crystal	case	theory	remark	result
pair of neutral Mn and Pb atoms in vacuum	lowest potential curve found, separated-atom asymptote set to zero	scalar-relativistic MP2	not checked against measurements	interaction energy (0.35 Å apart) 7431.6 eV; interaction energy (0.8 Å apart) 473.0 eV; interaction energy (0.9 Å apart) 296.6 eV
pair of neutral Ge and As atoms in vacuum	lowest potential curve found, separated-atom asymptote set to zero	scalar-relativistic LDA	not checked against measurements	interaction energy (1.2 Å apart) 40.57 eV; interaction energy (1.3 Å apart) 24.52 eV; interaction energy (1.4 Å apart) 13.97 eV; interaction energy (1.5 Å apart) 6.985 eV; interaction energy (1.6 Å apart) 2.407 eV; interaction energy (1.8 Å apart) -2.341 eV
an isolated pair of neutral Ni and Xe atoms	lowest electronic state found, relative to the separate atoms	scalar-relativistic CCSD(T)	not checked against measurements; less sure, as one determinant describes the pair poorly	interaction energy (2.8 Å apart) 0.200 eV
pair of neutral S and Pb atoms in vacuum	lowest potential curve found, separated-atom asymptote set to zero	scalar-relativistic Hartree-Fock	not checked against measurements; lacks spin-orbit coupling, which matters here	interaction energy (1.6 Å apart) 11.59 eV; interaction energy (1.8 Å apart) 2.750 eV; interaction energy (2 Å apart) -0.957 eV; interaction energy (2.2 Å apart) -2.078 eV
pair of neutral Ne and Ru atoms in vacuum	lowest potential curve found, separated-atom asymptote set to zero	scalar-relativistic r²SCAN	not checked against measurements	interaction energy (0.2 Å apart) 8281.9 eV; interaction energy (0.25 Å apart) 5121.4 eV; interaction energy (0.3 Å apart) 3333.2 eV; interaction energy (0.35 Å apart) 2280.5 eV; interaction energy (0.4 Å apart) 1628.5 eV; interaction energy (0.45 Å apart) 1194.4 eV
pair of neutral Zn and Sr atoms in vacuum	lowest potential curve found, separated-atom asymptote set to zero	scalar-relativistic PBE0	not checked against measurements	interaction energy (3.25 Å apart) 0.035 eV; interaction energy (3.5 Å apart) -0.058 eV
pair of neutral Ar and Xe atoms in vacuum	lowest potential curve found, separated-atom asymptote set to zero	scalar-relativistic LDA	the same calculation in r2SCAN missed its lab check on noble gases' repulsion below 80 eV	interaction energy (2 Å apart) 7.929 eV; interaction energy (2.2 Å apart) 4.257 eV; interaction energy (2.4 Å apart) 2.198 eV; interaction energy (2.6 Å apart) 1.076 eV; interaction energy (2.8 Å apart) 0.485 eV; interaction energy (3 Å apart) 0.188 eV
an isolated pair of neutral Xe and Ba atoms	lowest electronic state found, relative to the separate atoms	scalar-relativistic MP2	not checked against measurements	interaction energy (1.5 Å apart) 72.79 eV; interaction energy (1.6 Å apart) 54.31 eV; interaction energy (1.8 Å apart) 29.15 eV; interaction energy (2 Å apart) 15.77 eV; interaction energy (2.2 Å apart) 8.589 eV; interaction energy (2.4 Å apart) 4.680 eV
pair of neutral Br and Tl atoms in vacuum	lowest potential curve found, separated-atom asymptote set to zero	scalar-relativistic CCSD(T)	not checked against measurements; lacks spin-orbit coupling, which matters here	interaction energy (1.8 Å apart) 5.672 eV; interaction energy (2 Å apart) 0.047 eV; interaction energy (2.2 Å apart) -2.531 eV
pair of neutral N and Cu atoms in vacuum	lowest potential curve found, separated-atom asymptote set to zero	scalar-relativistic CCSD(T)	not checked against measurements	interaction energy (0.9 Å apart) 40.77 eV; interaction energy (1 Å apart) 24.24 eV; interaction energy (1.1 Å apart) 13.67 eV; interaction energy (1.2 Å apart) 7.099 eV; interaction energy (1.3 Å apart) 3.082 eV; interaction energy (1.4 Å apart) 0.723 eV
an isolated pair of neutral Cl and Ta atoms	lowest electronic state found, relative to the separate atoms	scalar-relativistic ωB97M-V	not checked against measurements	interaction energy (0.7 Å apart) 545.1 eV; interaction energy (0.8 Å apart) 334.4 eV; interaction energy (0.9 Å apart) 207.4 eV
an isolated pair of neutral K and Rb atoms	lowest electronic state found, relative to the separate atoms	scalar-relativistic CCSD(T)	not checked against measurements	interaction energy (2.6 Å apart) 0.792 eV; interaction energy (2.8 Å apart) 0.333 eV; interaction energy (3 Å apart) 0.034 eV; interaction energy (3.25 Å apart) -0.215 eV; interaction energy (3.5 Å apart) -0.372 eV
pair of neutral S and Cs atoms in vacuum	lowest potential curve found, separated-atom asymptote set to zero	scalar-relativistic ωB97M-V	not checked against measurements	interaction energy (0.6 Å apart) 929.4 eV; interaction energy (0.7 Å apart) 563.0 eV; interaction energy (0.8 Å apart) 361.7 eV; interaction energy (0.9 Å apart) 245.3 eV; interaction energy (1 Å apart) 169.1 eV; interaction energy (1.1 Å apart) 116.9 eV
pair of neutral Zn and Os atoms in vacuum	lowest potential curve found, separated-atom asymptote set to zero	scalar-relativistic PBE0	not checked against measurements; lacks spin-orbit coupling, which matters here	interaction energy (1.6 Å apart) 11.08 eV; interaction energy (1.8 Å apart) 4.104 eV; interaction energy (2 Å apart) 0.903 eV; interaction energy (2.2 Å apart) -0.314 eV; interaction energy (2.4 Å apart) -0.627 eV
pair of neutral Ca and Ba atoms in vacuum	lowest potential curve found, separated-atom asymptote set to zero	scalar-relativistic PBE0	not checked against measurements; the basis may hold a barely bound electron too tightly	interaction energy (0.6 Å apart) 1053.4 eV
an isolated pair of neutral Sc and Fe atoms	lowest electronic state found, relative to the separate atoms	scalar-relativistic MP2	not checked against measurements	interaction energy (0.25 Å apart) 6325.7 eV; interaction energy (0.3 Å apart) 4055.9 eV; interaction energy (0.35 Å apart) 2714.9 eV; interaction energy (0.4 Å apart) 1898.7 eV; interaction energy (0.45 Å apart) 1381.6 eV; interaction energy (0.5 Å apart) 1024.4 eV